interstitial O near the a-Al$_2$O$_3$/a-InGaZn$_4$O$_7$ interface, 7.0 Å into the amorphous InGaZn4O7 from interface 2, bonded to 1 In + 3 Zn at charge +2, bonded to 1 Ga + 2 In + 1 Zn at charge -2 / HSE (remark: one site in one model; shallow levels aren't counted; the defect moves or rebonds away from this site) / stable charge state at the a-InGaZn$_4$O$_7$ VBM 2 e / stable charge q with the Fermi energy at the amorphous InGaZn$_4$O$_7$ conduction-band edge -2 e
an O vacancy with 2 N in place of 2 O beside it near the interface of amorphous HfO2 on amorphous InGaZn4O7, 0.2 Å into the amorphous HfO2 from interface 1 / TASK (remark: one site in one model; shallow levels aren't counted; the defect moves or rebonds away from this site) / stable charge state at the a-InGaZn$_4$O$_7$ VBM 4 e / stable charge q with the Fermi energy at the amorphous InGaZn$_4$O$_7$ conduction-band edge 0.00 e